formula	space group	system	functional	remark	result
Ru$_2$RhCoAl$_4$	R3m	-	DFT-LDA	-	theoretical band gap 0.0 eV
Ag2CuIn4	C2/m	(100) surface, 11.9 Å film	r²SCAN	doubtful	WF 3.9 eV
Ta$_4$PdIr$_{11}$	P4/mmm	middle pair	mBEEF	-	electronic DOS in a window of about ±0.4 eV centered on the Fermi energy 0.383 states/eV per atom
Ga$_2$Al$_2$N$_3$P	R3m	(11-20) surface, 8.2 Å thick film	HISS	-	E$_{vac}$ − E$_{CBM}$ 3.2 eV
GaAl$_5$Sb$_6$	R3	neutral hydrogen interstitial defect (H$_\text{i}$), 48-atom cell, μ$_i$ = μ$_i$(pure element)	GGA-PBEsol	-	formation energy 1.1 eV
K$_2$SnBr$_4$	C2/m	(110) surface, 8.1 Å thick film	DFT-LDA	-	theoretical band gap 3.0 eV
Hf$_2$Ti$_4$In$_2$C	I4/mmm	(101) surface, 14.7 Å thick film	vdW-DF3-opt2	-	WF 4.5 eV
HfNbCSn	P-3m1	-	SG4	-	electronic DOS in a window of about ±0.2 eV centered on the Fermi energy 0.358 states/eV per atom
LaAgO	P4/nmm	(100) surface, 10.0 Å thick film	r²SCAN	doubtful: the gap is so narrow that the bands may be crossed or inverted	theoretical E$_g$^dir 0.085 eV
Ti2Si3	Fmmm	neutral Si vacancy (site 1 of 2), 30-atom cell	HSE	-	electronic DOS in a window of about ±0.4 eV centered on the Fermi energy 0.385 states/eV per atom
MoNiCu$_2$	P4mm	nickel-site cobalt (CoNi), 1/8 substitution	r²SCAN	-	electronic DOS in a window of about ±0.4 eV centered on the Fermi energy 0.626 states/eV per atom; spin polarisation of the electronic states near the Fermi level -4.27 %; net magnetic moment of the simulation cell (spin only) 2.033 Bohr magnetons; max. atomic spin moment m$_s$ 1.651 Bohr magnetons
V2MoO6	P42/mnm	(001) surface, 16.5 Å film	r²SCAN	-	magnetization M 0.4 Bohr magnetons per atom
alpha-MoO3	Pnma	Pd substituting for Mo, 25% Pd	r²SCAN	-	net magnetic moment of the simulation cell (spin only) 2.056 Bohr magnetons; max. atomic spin moment m$_s$ 0.866 Bohr magnetons
Mg$_2$Hg$_2$Zn$_3$S$_7$	Cm	-	HSE	-	ΔE$_f$ -0.9 eV per atom
ZrNH	F-43m	(110) surface, 5.3 Å thick film	HISS	-	valence band maximum below the vacuum level 5.4 eV
YPtSn	P31m	La substituting for Y, 1 in 9	GGA-PBEsol	-	substitution energy 0.2 eV
MnCo$_3$B$_2$	Fmm2	neutral antisite cobalt on the boron sublattice (CoB), 36-atom cell, μ$_i$ = μ$_i$(pure element)	HSE	doubtful: it includes the strain energy of another functional's geometry	formation energy 3.2 eV
Ti$_4$WCo$_3$	P4/mmm	(110) surface, 8.5 Å thick film	HSE	doubtful: it includes the strain energy of another functional's geometry	surface energy σ 2.2 J m-2
SrLaSi$_4$	I-4m2	-	r²SCAN	-	electronic DOS in a window of about ±0.2 eV centered on the Fermi energy 0.295 states/eV per atom
SrRuOsO$_6$	P312	(11-20) surface, 10.5 Å thick film	mBEEF	doubtful: it includes the strain energy of another functional's geometry	surface energy σ 0.7 J m-2
NiTeO$_2$	P1	nickel-site gold (AuNi) (4-fold site), 1/8 substitution	GGA-PBEsol	-	net magnetic moment of the simulation cell (spin only) 1 Bohr magnetons; max. atomic spin moment m$_s$ 1.244 Bohr magnetons
Cu$_2$Ge$_3$O$_8$	C2/m	-	r2SCAN+D3(BJ)-ATM	not the ground state	volume per atom 10 A^3/atom
Fe$_4$CoGa$_2$	R-3m	iron-site osmium (OsFe) (next to 3 Co, 7 Fe and 4 Ga), 1/16 substitution	r²SCAN	-	electronic DOS in a window of about ±0.4 eV centered on the Fermi energy 0.611 states/eV per atom; spin polarisation of the electronic states near the Fermi level -39.54 %; max. atomic spin moment m$_s$ 2.749 Bohr magnetons
Sr2AuZn4Sn3	C222	Co substituting for Zn (site 2 of 3), 1 in 12	GGA-PBEsol	-	substitution energy 0.6 eV